Crystal & Space group & Method & Result \\
\hline
In3NP2 & P3m1 & DFT (PBEsol) & density 5.312 g/cm3; mean NN distance 2.353 angstrom; a-axis lattice constant 3.942 angstrom; c-axis lattice parameter 9.767 angstrom; average distance from the In site to its first coordination shell 2.410 angstrom \\
PVS2Se2 & P3m1 & PBE+D3(BJ) & density 4.577 g/cm3; mean NN distance 2.415 angstrom; a-axis lattice constant 3.199 angstrom; c-axis lattice parameter 12.45 angstrom; average nearest-neighbor distance at the 6-coordinate P site 2.480 angstrom \\